Calculated properties

The reaction O-H* + SiH3(NMe2) → O-SiH3* + HNMe2 (first ligand exchange) on α-cristobalite SiO2(101) with 4.9 single silanols per nm² (1.63 nm² cell) was studied in HSE06-D3(BJ)//r²SCAN+rVV10 with a ωB97M-V cluster correction (remark: not checked against measurements), where its E_ads before reaction (negative = bound) equals -0.71 eV, its reaction energy with reactants and products at infinite separation equals -0.68 eV, its ΔE (separated reactants → adsorbed products, before desorption) equals -1.43 eV and its desorption energy of the gas-phase product equals 0.74 eV.